First-principles data

*CH₃NCH → *CH₃NC + *H on the Al/Ir-terminated IrAl(110) facet by rev-vdW-DF2 => breaking C-H bond distance at the TS 1.42 Å, TS imaginary mode frequency with a frozen slab (absolute value) 625 1/cm, net charge on the adsorbate at the saddle point (Bader partitioning) -0.64 e, ZPE(TS) − ZPE(reactant state) -0.17 eV
zinc blende Si₀.₅Ge₀.₅, P_Ge–V_Si pair, an ordered alloy, charge -2, spin 1/2, about Cs symmetry, nucleus: Si with 4 Ge at 2.40 Å, 6.24 Å from the atom with the most spin, mean of 2 alike by DD-PBE0 on HSE06 geometries => integrated spin magnetization in the atom's Voronoi volume 0.009 electrons
amorphous InGaZnO₄ with a low mass density of 5.24 g cm⁻³, Ga atom (bonded to 5 O; to 4 O without the defect; 3.75 Å from the defect) at interstitial H (charge -1; as a hydroxyl; nearest metals Zn at 2.6 Å, In at 2.7 Å, In at 2.7 Å, Ga at 3.0 Å and Ga at 3.3 Å) by DFT (r2SCAN) (remark: such values missed their lab check; a learned potential made the glass; metals trap two of the electrons, and in HSE06 such forms are almost never as stable as charge +1; includes a lasting rearrangement of the glass) => ⁷¹Ga C_Q 16.1 MHz, EFG asymmetry parameter η 0.23
bare ruthenium(0001), thiophene adsorbed, 1.01 nm² supercell, gas pressure 10 Pa by transition-state theory on rev-vdW-DF2//r2SCAN+rVV10 (remark: this method missed its lab check on desorption) => log10(equilibrium coverage) of the molecularly adsorbed species at 250 °C, as a fraction of sites and with reactions neglected 0.0
N vacancy in an m-HfO₂(010) stack contacted on both sides by TiN(001) electrodes, at interface 1 in the electrode's terminating plane, bound to 5 Ti, defect density 9.4×10¹³ per cm² by DFT (r2SCAN) (remark: one site in one model) => shortest Ti···Ti distance across the vacancy site 3.02 Å
gas-phase protolysis Mo(N(CH3)2)4 + HCl → Mo(N(CH3)2)3Cl + HN(CH3)2 by r2SCAN-D4//ωB97X-D3(BJ) (remark: the same calculation in ωB97M-V missed its lab check on activation energies) => enthalpy of activation at 298 K (singlet pathway, from separated reactants) -5.2 kJ mol⁻¹
Σ13 (510)[001] symmetric tilt grain boundary in C11b MoSi2 by DFT (r2SCAN) (remark: not checked against measurements) => ideal work of separation 3.92 J/m2
amorphous Al₂O₃ with 7.2 OH/nm², reaction O-H* + Si(nBu)(OH)3 → O-Si(nBu)(OH)2* + H2O (Si(nBu)(OH)3 = butyltrihydroxysilane), 1.11 nm² surface unit cell by ωB97M-V//r2SCAN+rVV10 (remark: r2SCAN+rVV10 missed its lab check on barriers; a lower path may exist; one patch of a glass that a learned potential made; the saddle covers only part of the step; the slab has a lower form) => activation energy Ea referenced to the adsorbed state 1.27 eV, apparent barrier (transition state vs. separated reactants) -0.75 eV
two-atom system of uncharged P and Cu in free space, lowest electronic state found, positive when Cu carries the partial positive charge by scalar-relativistic r2SCAN => dipole moment at a separation of 0.2 Å 0.23 D, dipole moment at a separation of 0.25 Å -5.42 D, dipole moment at a separation of 0.3 Å -3.87 D, dipole moment at a separation of 0.35 Å 0.47 D, dipole moment at a separation of 0.4 Å 0.38 D, dipole moment at a separation of 0.45 Å 0.64 D
5-layer stack of WS2 in AbA BcB CbC AcA CaC stacking, site letters run upward through the stack, cations lowercase and anions uppercase by optB86b-vdW (remark: not checked against measurements) => absolute VBM position (referenced to the vacuum above) -5.295 eV, CBM vs. vacuum (top surface) -4.200 eV
silicon (001) (clean, 2x1 reconstruction), band of the bend of SiH bonded to three Si (2 modes per cell) at the reacting site after the step NH3(g) → NH2* + H* (at the two atoms of one dimer (bare Si and bare Si)), 2.4 nm² supercell by DFT (PBEsol) (remark: not checked against measurements; the product may have lower forms) => IR band intensity per simulation cell (electric field along the surface normal) 0.3 km/mol
charge-compensated Nb-doped monoclinic Hf₀.₅Zr₀.₅O₂ (P21/c) with Nb on 12.5% of the metal sites and metal vacancies on 3.12% of the metal sites, stress-free, Zr₁₄Hf₁₃Nb₄O₆₄ SQS supercell, one configuration by r2SCAN+rVV10 => one third of the trace of the static dielectric tensor at fixed strain 19.7, smallest principal component of the clamped static dielectric tensor 16.2, intermediate principal value of the clamped static dielectric tensor 20.7, highest principal component of the static clamped-strain permittivity 22.2